Simulation summary

| crystal | system | method | remark | local magnetic moment on the Zr atom in charge state -2, within its PAW sphere [Bohr magnetons] |
|---|---|---|---|---|
| fluorite calcium fluoride | zirconium substitutional on calcium (Zr_Ca) | r2SCAN | the spin is unsure | 1.10 |